{"formula": "Al4YLa3O12", "sg": "Im-3m", "xc": "DFT-PBE", "remark": "doubtful: the cell and its end members may not have kept one structure", "energy relative to the composition-weighted average of LaAlO3 and YAlO3 in their Pm-3m forms [meV/atom]": 3.245}
{"formula": "AlScLu5LaO12", "sg": "Cm", "xc": "DFT-PBEsol", "E_f [eV per atom]": -3.49}
{"formula": "IrLaSi3", "sg": "I4mm", "case": "neutral vacant Ir site (VIr), 45-atom cell", "xc": "DFT-PBEsol", "average DOS within approximately ±0.4 eV of the Fermi level [states/eV per atom]": 0.331}
{"formula": "monoclinic lanthanum orthoborate", "case": "N-for-O substitution (NO) (site 1 of 2), 1 in 18", "xc": "DFT-PBE", "computed maximum bandgap in the neighbourhood of the Fermi energy [eV]": 2.969, "computed gap between the highest occupied and lowest unoccupied levels [eV]": 0.958}
{"formula": "AlGa2AsSb2", "sg": "Cmc2_1", "xc": "PET-OMat-S+D3(BJ) (machine-learned potential)", "shear modulus (VRH average) [GPa]": 30.75, "VRH-averaged elastic modulus E [GPa]": 77.72, "ν_H": 0.264, "empirical-model Hv [GPa]": 4.643}
{"formula": "GeSi2C2Sn", "sg": "P3m1", "case": "neutral C vacancy (next to 1 Si), 24-atom cell", "xc": "DFT-PBE", "maximum atomic displacement in the host lattice [Å]": 0.112}
{"formula": "Al5In3Ga4As12", "sg": "P1", "xc": "DFT-r2SCAN", "remark": "doubtful: it includes the strain energy of another functional's geometry", "energy relative to the composition-weighted average of In2GaAs3 and Al2GaAs3 in their Cm forms [meV/atom]": 4.008}
{"formula": "ZnPt2La", "sg": "P6_3/mmc", "case": "Al-for-Zn substitution (AlZn) (site 1 of 3), 1 in 6", "xc": "DFT-PBEsol", "substitution energy [eV]": -0.71}
{"formula": "HfSiO4", "sg": "Fmmm", "xc": "DFT-PBE", "remark": "doubtful", "orientationally averaged effective hole mass (harmonic average) [m_e]": 1.814}
{"formula": "zirconium(IV) sulfide", "case": "nanosheet", "xc": "HSE06@PBE", "conduction band minimum below the vacuum level [eV]": 4.81}
{"formula": "ordered Hg0.4Zn0.6S0.8Se0.2", "sg": "R3m", "case": "(11-20) slab, 4.0 Å film", "xc": "DFT-PBEsol", "conduction band minimum below the vacuum level [eV]": 3.81}
{"formula": "In2AlP3", "sg": "Imm2", "case": "(010) surface, 6.1 Å film", "xc": "DFT-PBEsol", "computed E_g (direct) [eV]": 0.934}
{"formula": "hafnium silicon selenide", "sg": "P4/nmm", "case": "(100) slab, 3.6 Å film", "xc": "DFT-HSE06", "conduction band minimum below the vacuum level [eV]": 4.63}
{"formula": "Cu2BaAs2", "sg": "I4/mmm", "case": "(101) slab, 3.9 Å film", "xc": "PBE+D3(BJ)", "work function [eV]": 4.33}
{"formula": "AlGaO3", "sg": "R32", "xc": "DFT-PBE", "unit-cell edge length a [Å]": 4.941, "unit cell dimension c [Å]": 13.37}
{"formula": "Ru2FeSn", "sg": "Fm-3m", "case": "(110) surface, 4.3 Å film", "xc": "DFT-PBEsol", "γ_surf [J/m^2]": 1.91}
{"formula": "Rh2LiSi2", "sg": "P4/mbm", "case": "In-for-Si substitution (InSi), 1 in 12", "xc": "DFT-r2SCAN", "average DOS within approximately ±0.4 eV of the Fermi level [states/eV per atom]": 0.237}
{"formula": "ScGaAl2N4", "sg": "Pm", "case": "neutral N vacancy (next to 1 Al, 1 Ga and 2 Sc), under +3% of biaxial strain in the (010) plane ({11-20} on the underlying hexagonal axes), 32-atom cell, from the pure elements", "xc": "DFT-PBEsol", "defect formation energy [eV]": 3.74}
{"formula": "ZrPtSi", "sg": "Pnma", "case": "Pd substituting for Pt, 1 in 8", "xc": "PET-OMat-S+D3(BJ) (machine-learned potential)", "substitution energy [eV]": 0.50}
{"formula": "Ta2Se5", "sg": "Pbam", "case": "neutral Ta interstitial, 28-atom cell, Se-rich", "xc": "DFT-PBEsol", "defect formation energy [eV]": 1.95}
{"formula": "ordered MgIn0.5Al1.5O4", "sg": "Cm", "xc": "HSE06+D3(BJ)-ATM", "computed maximum bandgap in the neighbourhood of the Fermi energy [eV]": 4.509, "computed gap between the highest occupied and lowest unoccupied levels [eV]": 4.509}
{"formula": "ordered Al0.25In0.5Ga0.25N", "sg": "Cm", "xc": "DFT (LDA)", "CBM effective mass [m_e]": 0.13}
{"formula": "AlYN2", "sg": "R-3m", "case": "(11-20) slab, 9.6 Å film", "xc": "DFT-PBEsol", "valence band maximum below the vacuum level [eV]": 3.32}
{"formula": "ZrHfCN", "sg": "R3m", "case": "neutral C on the N site (CN), 28-atom cell, from the pure elements", "xc": "DFT-PBE", "defect formation energy [eV]": 1.62}
{"formula": "PdAuSn8", "sg": "C2", "case": "In substituting for Sn (site 1 of 2), 1 in 24", "xc": "DFT-PBEsol", "unit-cell edge length a [Å]": 6.506, "cell length b [Å]": 11.52, "unit cell dimension c [Å]": 6.453, "mean dopant–neighbour distance over the 4 closest atoms [Å]": 2.937, "ΔV/V (per-atom volumes) [%]": -0.153}
{"formula": "ordered Ga0.75Al0.25N", "sg": "Cm", "xc": "DFT-PBEsol", "orientationally averaged effective hole mass (harmonic average) [m_e]": 0.570}
{"formula": "AuCo3", "sg": "Pm-3m", "xc": "EAM (force field)", "bulk modulus [GPa]": 174}
{"formula": "ZnPbS2", "sg": "Cm", "xc": "PET-OMAD-S (machine-learned potential)", "V/N [Å3/atom]": 24.0}
{"formula": "ordered CdS0.5Se0.5", "sg": "R-3m", "case": "neutral Cd self-interstitial (Cd_{i}), 28-atom cell, from the pure elements", "xc": "DFT-PBEsol", "defect formation energy [eV]": 1.51}
{"formula": "Al2GaP2As", "sg": "P3m1", "case": "(11-20) surface, 3.9 Å film", "xc": "DFT-PBE", "γ_surf [J/m^2]": 0.60}
{"formula": "C", "sg": "R-3m", "case": "sheet, 2 layers", "xc": "DFT-PBEsol", "remark": "doubtful", "work function [eV]": 4.33, "experiment": "C (graphene): work function 4.5 eV (monolayer, undoped)"}
{"formula": "Ge2BiSbTe5", "sg": "R3m", "case": "Hf-for-Bi substitution (HfBi), 1 in 4", "xc": "r2SCAN+rVV10", "substitution energy [eV]": -1.20}